Simulation summary

- bare TiN(100) slab, reaction [C6H6N]* + Si2Cl6 → Cl* + [C6H6N]Si(SiCl3)Cl2 at a full inhibitor layer of aniline (bound by aniline → C6H6N* + ½ H2; 4.5 per nm²), 1.78 nm² supercell, gas pressure 10 Pa: transition-state theory on r²SCAN+rVV10 (remark: not checked against measurements; a higher saddle may lie on the way; with estimated vibrations) log10 of the reaction probability at 400 °C -22.1
- hydroxylated monoclinic HfO2(-111), with 2.3 terminal OH and 2.3 bridging OH per nm², reaction O-[C3H9Si]* + Ru(EtCp)2 → O-Ru(EtCp)* + [C3H9Si]EtCp (Ru(EtCp)2 = bis(ethylcyclopentadienyl)ruthenium) at a full inhibitor layer of (dimethylamino)trimethylsilane (bound by SiMe3(NMe2) + H* → SiC3H9* + C2H7N; 3.1 per nm²), 1.31 nm² cell, gas at 10 Pa: transition-state theory on r²SCAN+rVV10 (remark: not checked against measurements; from a constrained structure, not a true saddle; with estimated vibrations) log10 of the reaction probability at 250 °C -56.8
- a-SiO2/O-Co(CO)2* with 4.1 OH nm⁻², formed via O-H* + CoCp(CO)2 → O-Co(CO)2* + CpH, reaction Co(CO)2* + H2 → Co(CO)(H2)* + CO, 1.45 nm² supercell, gas pressure 10 Pa: transition-state theory on HSE06-D3(BJ)//r²SCAN+rVV10 (remark: not checked against measurements; a lower path may exist; no saddle was found; one patch of a glass that a learned potential made; the precursor's own reaction is doubtful; the slab has a lower form) log10 of the reaction probability at 250 °C -10.8